DFT results

InGaZnO4 with an amorphous structure, In atom (bonded to 5 O; 2.08 Å from the defect) at an O vacancy (charge +2; the missing O was bonded to 2 In and 1 Zn; nearest metals Zn at 2.0 Å, In at 2.1 Å, In at 2.3 Å, Zn at 2.7 Å and Zn at 3.1 Å); LAK on r2SCAN geometries (remark: such values missed their lab check, which had only other elements; a learned potential made the glass; the sign means little, as η is near 1); ¹¹⁵In C_Q 178 MHz